{"compound": "AlB2-type magnesium diboride", "space_group": "#191", "system": "Co-for-Mg substitution, 1 of 8 replaced", "method": "DFT (r2SCAN)", "D(E) averaged from about 0.4 eV below to about 0.4 eV above EF [states/eV per atom]": 0.220}
{"compound": "Sr2Ca3Ir2", "space_group": "P-1", "method": "WC", "D(E) averaged from about 0.4 eV below to about 0.4 eV above EF [states/eV per atom]": 0.488}